At the r2SCAN+rVV10 level, amorphous La2O3-Nb2O5-B2O3-SiO2-MgO (molar ratio 6.6:3.5:19.4:8.1:62.4) (remark: a learned potential made the glass) shows a Born effective charge averaged over B atoms of 2.12 e, a Born effective charge averaged over La atoms of 3.99 e, a Born effective charge averaged over Mg atoms of 2.07 e, a Born effective charge averaged over Nb atoms of 4.67 e, a Born effective charge averaged over O atoms of -1.85 e and a Born effective charge averaged over Si atoms of 3.07 e.
At the r2SCAN meta-GGA level, interstitial chlorine in amorphous O-Sn (33.3 at.% Sn, balance O) (site mean, εF = ε_VBM, chemical potential taken from the total energy of the Cl2 molecule) (remark: the same calculation in HSE06 failed its lab check; a learned potential made the glass) shows a formation energy in charge state +1 of 0.70 eV, a formation energy in charge state 0 of 2.10 eV and a formation energy in charge state -1 of 3.07 eV.
At the r2SCAN meta-GGA level, amorphous In0.39Ga0.3Zn0.19Sn0.12O1.47 (remark: a learned potential made the glass) shows a static relative permittivity of 15.389.
At the r2SCAN+rVV10 level, amorphous silicon-carbon-hydrogen (58 at.% Si, 20 at.% C and 22 at.% H, 1.937 g/cm3) (remark: a learned potential made the glass) shows a tensile modulus of 76.871 GPa, a bond length (mean) of 2.139 angstrom, an energy of formation of 0.221 eV/atom and a calculated pressure of -2.102 GPa.
According to r2SCAN+rVV10, amorphous Sn42In37Zn21 oxide (remark: a learned potential made the glass) has an amorphous limit of thermal conductivity (Cahill–Pohl) at 300 K of 0.93 W/(m K), a high-temperature minimum thermal conductivity (Cahill model) of 1.0 W/(m K), a vL of 5.13 km/s and a shear sound velocity of 2.54 km/s.
At the r2SCAN+rVV10 level, amorphous Zr55Si37La8 oxide (remark: a learned potential made the glass) shows an amorphous limit of thermal conductivity (Cahill–Pohl) at 300 K of 1.0 W/(m K), a high-temperature minimum thermal conductivity (Cahill model) of 1.2 W/(m K), a vL of 5.60 km/s and a shear sound velocity of 2.98 km/s.
At the r2SCAN+rVV10 level, amorphous Se0.59Ge0.22Sb0.14Sn0.05 (remark: a learned potential made the glass) shows a vibrational specific heat (harmonic, T = 100 K) of 0.210 J g⁻¹ K⁻¹, a vibrational specific heat (harmonic, T = 150 K) of 0.247 J g⁻¹ K⁻¹, a vibrational specific heat (harmonic, T = 200 K) of 0.264 J g⁻¹ K⁻¹, a vibrational specific heat (harmonic, T = 250 K) of 0.273 J g⁻¹ K⁻¹, a vibrational specific heat (harmonic, T = 300 K) of 0.278 J g⁻¹ K⁻¹ and a vibrational specific heat (harmonic, T = 400 K) of 0.284 J g⁻¹ K⁻¹.
At the r2SCAN with HSE06's shift level, amorphous Sn0.65In0.2W0.15O2.05 (remark: a learned potential made the glass) shows a calculated Tauc optical gap of 2.972 eV and a RI at 633 nm of 2.061.
At the r2SCAN+rVV10 level, amorphous Ta37Hf35Ge22W6 oxide (remark: a learned potential made the glass) shows a Born effective charge averaged over Ge atoms of 3.83 e, a Born effective charge averaged over Hf atoms of 5.07 e, a Born effective charge averaged over O atoms of -2.26 e, a Born effective charge averaged over Ta atoms of 5.67 e and a Born effective charge averaged over W atoms of 5.56 e.
According to r2SCAN+rVV10, amorphous Al0.92Si0.08O1.54 (remark: a learned potential made the glass; this method failed its lab check; its conductivities tend to be low) has a thermal conductivity (Allen-Feldman, 300 K) of 1.55 W/(m K) and an α(300 K) of 0.622 mm²/s.
At the r2SCAN meta-GGA level, amorphous Ti0.7Zr0.22Cu0.08 (remark: a learned potential made the glass) shows a density d of 5.35 g cm⁻³.
According to r2SCAN+rVV10, amorphous Ga89Sn11 oxide (remark: a learned potential made the glass; this method failed its lab check; its conductivities tend to be low) has a thermal conductivity (Allen-Feldman, 300 K) of 0.904 W/(m K) and an α(300 K) of 0.350 mm²/s.